First-principles data

[r²SCAN+rVV10] 2H-MoSe2 (space group P63/mmc): density = 6.70 g/cm³, energy above competing phases = 5 meV/atom, cohesive energy = 4.53 eV/atom [measured: density 6.9 g/cm³, cohesive energy 4.55 eV per atom (heats of formation)]
[r²SCANh] Sr₅Cu₁₂SnSi₆Se₂₄ (space group #5): computed band gap = 1.99 eV